Computed values

formula & space group & system & method & remark & result \\
\hline
ordered Hf$_{0.5}$Zr$_{0.5}$O$_2$ & Pc & Ta$_\text{Hf}$–Ga$_\text{Hf}$ complex, polar orthorhombic phase, Hf and Zr in alternate (001) planes, charge -1, spin 1/2, about C1 symmetry, nucleus: Ga with 6 O at 1.94 to 2.24 Å, part of the defect, 3.69 Å from the atom with the most spin & PBEsol on HSE06 geometries & - & nuclear quadrupole coupling constant (NQCC) of gallium-69 8.60 MHz; net spin within the atom's Voronoi cell 0.002 electrons \\
AlH(CH$_3$)$_2$* on Al/Ni-terminated NiAl(110) bearing 1.2 pre-adsorbed 1,4-diisopropyl-1,4-diazabutadiene (iPr-dad) molecules per nm² & - & 1.64 nm² cell, iPr-dad: 1,4-diisopropyl-1,4-diazabutadiene & RPBE//rev-vdW-DF2 & the same calculation in rev-vdW-DF2 missed its lab check on clean surfaces & adsorbate binding energy (negative = attractive) -0.76 eV \\
cubic ordered AlSb$_{0.75}$As$_{0.25}$ & P$\bar{4}$3m & Pd$_\text{Al}$, atomically ordered alloy, growth limit most favourable to defect formation, palladium and aluminum chemical potentials of -1.36 and -0.48 eV, respectively, measured from the elements & r2SCAN+rVV10 with HSE06 band edges & the defect may not keep this charge in a larger cell; not checked against measurements & energy of formation for net charge +2 with the electron chemical potential at the VBM 2.80 eV; energy of formation for net charge -3 with the electron chemical potential at the VBM 6.55 eV \\
an isolated pair of neutral Re and Ir atoms & - & lowest electronic state found, spin-unrestricted & scalar-relativistic MP2 & less sure, as one determinant describes the pair poorly; unlike r2SCAN's & excess of α over β electrons at an interatomic distance of 1.3 Å 4; excess of α over β electrons at an interatomic distance of 2 Å 0.00 \\
shorted metal-ferroelectric-metal structure of Pca2_1 Hf$_{0.5}$Zr$_{0.5}$O$_2$(001) with Ti-terminated TiN(111) as top and bottom electrodes & - & 8 cation planes thick, ordered alloy, rock-salt TiN strained to fit the film, abrupt single-domain model, polarization counted from cubic fluorite, with 1 O added for each outermost cation at its top interface & RPBE on r2SCAN+rVV10 geometries & not checked against measurements; a band edge is near the Fermi level in r2SCAN+rVV10, so carriers may spill into the film; electrons in the film probably pin an interface's barrier; such voltages were far off in lab checks, mostly with the wrong sign & internal bias voltage at zero displacement field (top minus bottom electron barrier height) 0.35 V \\
InGaZnO4 & - & recoiling O atom, layered, Ga/Zn-ordered structure, axes b < a < c, bonded to 1 Ga and 3 In, 182-atom cell at 0 K, kicked along [-1 0.76 0.51], 20° from pointing at a bonded neighbour, on a line that passes 0.8 Å from the In atom 2.1 Å ahead, one trajectory after a recoil of 29.7 eV & r2SCAN molecular dynamics & may be off, as a trajectory didn't conserve energy well; may depend on the k-points and the cell's size & ΔE$_{pot}$ at 27.4 fs (relative to the pristine crystal) 11.69 eV; ΔE$_{pot}$ at 42.07 fs (relative to the pristine crystal) 15.88 eV; ΔE$_{pot}$ at 61.7 fs (relative to the pristine crystal) 17.14 eV; ΔE$_{pot}$ at 93.06 fs (relative to the pristine crystal) 19.93 eV; ΔE$_{pot}$ at 141.47 fs (relative to the pristine crystal) 18.65 eV; ΔE$_{pot}$ at 207.82 fs (relative to the pristine crystal) 16.60 eV \\
amorphous Ga-Zn oxide (Ga:Zn = 1:2) & - & Zn atom (neighbours O at 1.86, 1.91 and 1.94 Å; nearest metal Zn at 2.76 Å; 2.15 Å from the defect) at an O vacancy (charge +2; the missing O was bonded to 3 Zn; nearest metals Zn at 2.1 Å, Zn at 2.7 Å, Zn at 2.7 Å, Ga at 3.2 Å and Zn at 3.3 Å) & HSE06 on r2SCAN geometries & such values missed their lab check; a learned potential made the glass; includes a lasting rearrangement of the glass & C_Q(⁶⁷Zn) 52.4 MHz; electric field gradient asymmetry parameter 0.35 \\
amorphous In-Ga-Zn oxide (In:Ga:Zn = 3:2:1) & - & In atom (bonded to 5 O; 3.67 Å from the defect) at interstitial H (charge +1; as a hydroxyl; nearest metals Zn at 2.4 Å, In at 2.6 Å, Zn at 2.8 Å, Ga at 3.2 Å and Ga at 3.4 Å) & r2SCAN & such values missed their lab check, which had only other elements; a learned potential made the glass & ¹¹⁵In quadrupole coupling C_Q (eQV_zz/h) 153 MHz; electric field gradient asymmetry parameter 0.10 \\
amorphous In-Ga oxide (In:Ga = 2:1) & - & O atom (bonded to 1 In and 2 Ga; 2.88 Å from the defect) at an O vacancy (charge +2; the missing O was bonded to 2 In and 1 Ga; nearest metals Ga at 2.0 Å, In at 2.3 Å, In at 2.5 Å, Ga at 2.7 Å and In at 3.0 Å) & r2SCAN & such values missed their lab check; a learned potential made the glass & C_Q (e²qQ/h) of ¹⁷O 4.67 MHz; electric field gradient asymmetry parameter 0.85 \\
otherwise clean Si(001)-2×1, strained by +3.0% in its plane & - & reaction SiH3* → SiH2* + H* (decomposition of an adsorbed fragment; the group's H moves to a surface Si atom that is two bonds from its site) at the two atoms of one dimer (Si-SiH3 and Si-H), 2.51 nm² cell & rev-vdW-DF2//r2SCAN+rVV10 & not checked against measurements; a bare dimer is flat rather than buckled in some state; on this stretched face a flat dimer may be lower & reaction energy to the product at the most stable site found -0.68 eV \\
cubic ZnS & F$\bar{4}$3m & O substituting for S at the Zn core of a 30° Shockley partial, Burgers vector 1/6⟨112⟩, line along ⟨110⟩, glide plane (111), core structure: glide set, unreconstructed, one defect per 15.2 Å of line & dielectric-dependent r2SCAN hybrid on r2SCAN geometries & the same calculation in r2SCAN missed its lab check in Si & binding energy to the dislocation in charge state 0 (positive = attractive) 0.33 eV \\
diamond-structure Ge (Fd-3m) in which V replaces 1.56% of the atoms (N_V = 6.8×10²⁰ cm⁻³) & - & periodic arrangement of neutral dopant atoms, undoped bulk r2SCAN cell dimensions, without spin-orbit coupling, E$_{CBM}$ evaluated at L & HSE06 on r2SCAN geometries & not checked against measurements & average energy of the third-lowest majority-spin V-d-derived state in the conduction band, referenced to the valence band maximum 1.44 eV; bottom of the third-lowest majority-spin V d level in the conduction band (above the valence band edge) 1.44 eV; top of the third-lowest majority-spin V d level in the conduction band (above the valence band edge) 1.44 eV; third-lowest majority-spin V-d level occupancy in the conduction band 0.0 %; share on V of the third-lowest majority-spin V d level in the conduction band 29 % \\